Simulation summary

At the HISS level, PtNi3 (space group R-3m, no. 166) shows a computed energy gap of 0.0 eV.
At the DFT-HSE06 level, cobalt phosphosulfide (space group Pmn2_1, no. 31) shows a computed energy gap of 1.1 eV. Experimentally, CoPS (pyrite-type derivative, tetragonal) has a band gap of 0.4 eV (298 K).
At the DFT-PBEsol level, a (100) thin film of Ta3W2Mo (thickness t ≈ 8 Å (ordered-cell indices), Co substitution at the outermost W sites) shows a computed energy gap of 0.0 eV.
According to r2SCAN+rVV10, a (010)-oriented surface of MnCr2TeO8 (space group Cmmm, no. 65) (9.6 Å slab) (remark: not the ground state) has a computed energy gap of 0.0 eV.
At the DFT (LDA) level, a (110)-oriented surface of ScAg2Zn (space group P4mm, no. 99) (4.7 Å slab) shows a computed energy gap of 0.0 eV.
At the HSE06+D3(BJ) level, PdBr3 (space group C2/m, no. 12) shows a computed energy gap of 0.0 eV.
At the r2SCAN+D3(BJ)-ATM level, a (100)-oriented surface of VW (space group Cmmm, no. 65) (7.7 Å slab) (remark: doubtful) shows a computed energy gap of 0.0 eV.
At the optB86b-vdW level, La2O3 (space group R-3c) shows a computed energy gap of 3.7 eV. When La2O3 (P-3m1) is measured, the band gap is 6.0 eV.
According to HISS, a (10-10)-oriented surface of CoAuCu4Sn6 (space group P-3m1, no. 164) (7.1 Å slab) has a computed energy gap of 0.0 eV.
At the r2SCAN+SOC level, the (100) surface of KTlS (space group P21/m) (16.7 Å film) shows a computed energy gap of 1.8 eV.
According to DFT-PBEsol, a (100)-oriented surface of BaZn2Al5 (space group Immm, no. 71) (4.2 Å slab) has a computed energy gap of 0.0 eV.
At the DFT-r2SCAN level, a (100) thin film of NiSiSe (ca. 8 Å thick) (remark: doubtful: the gap is so narrow that the bands may be crossed or inverted) shows a computed energy gap of 0.1 eV.
According to SG4, MgRuIrSn (space group F-43m, no. 216) has a computed energy gap of 0.0 eV.
According to DFT-HSE06, a (010)-oriented surface of Ag2TlAsS4 (space group I222, no. 23) (13.6 Å slab) has a computed energy gap of 2.2 eV.
At the BEEF-vdW level, a (110)-oriented surface of IrNi4Zn5 (space group P4/mmm, no. 123) (6.2 Å slab) shows a computed energy gap of 0.0 eV.
According to DFT-PBEsol, a (100)-oriented surface of Pt4Pd4Zn (space group I4/mmm, no. 139) (8.2 Å slab) has a computed energy gap of 0.0 eV.
According to r2SCAN+rVV10, a (100)-oriented surface of Ag2GaBO4 (space group I-4, no. 82) (7.3 Å slab) has a computed energy gap of 1.2 eV.
According to HSEsol, Sc3Hf3MnTeSe (space group P-6, no. 174) has a computed energy gap of 0.0 eV.
At the DFT-HSE06 level, a (010)-oriented surface of Ni2AuAgSn4 (space group C2/m, no. 12) (4.1 Å slab) shows a computed energy gap of 0.0 eV.
At the rVV10 level, a two-dimensional crystal of TaOI2 (space group C2/m, no. 12) (2 layers thick) shows a computed energy gap of 0.9 eV.
At the DFT-r2SCAN level, the (10-10) surface of V2Mo3Cr4 (space group P-3m1) (14.5 Å film) shows a computed energy gap of 0.0 eV.
According to DFT-HSE06, a (11-20)-oriented surface of CsLiTeCl6 (space group P312, no. 149) (6.6 Å slab) has a computed energy gap of 2.7 eV.
According to DFT-HSE06, a (010)-oriented surface of LaY2RhPd2Sn3 (space group Amm2, no. 38) (6.5 Å slab) has a computed energy gap of 0.0 eV.
According to DFT-PBEsol, TiMoSi (space group P-62m, no. 189) has a computed energy gap of 0.0 eV.
At the TM level, a sheet of HfTaSnSe6 (space group Cm) (2 layers) shows a computed energy gap of 0.0 eV.
At the DFT-HSE06 level, CoNiPt2 (space group P-1) shows a computed energy gap of 0.0 eV.
According to DFT-HSE06, the (100) surface of Ga4GeSb2Te (space group I-42m) (12.1 Å film) has a computed energy gap of 0.9 eV.
At the DFT-HSE06 level, the (101) surface of Sr2Pd (space group I4/mcm) (7.6 Å film) shows a computed energy gap of 0.0 eV.
According to DFT (LDA), Pu2Rh2In (space group P4/mbm) has a computed energy gap of 0.0 eV.
At the DFT-r2SCAN level, LiY3 (space group P6_3/mmc, no. 194) shows a computed energy gap of 0.0 eV.
According to HSEsol, platinum diselenide (space group R-3m, no. 166) has a computed energy gap of 0.8 eV. In experiments on PtSe2 (1T, P-3m1), the band gap is 0.62 eV (film, bilayer, scanning tunneling spectroscopy).
At the PBEsol+DMFT level, a (100)-oriented surface of triclinic copper tungstate (space group P-1, no. 2) (4.6 Å slab) (remark: not the ground state) shows a computed energy gap of 0.0 eV. As measured, bulk CuWO4 (P-1) has a band gap of 2.25 eV.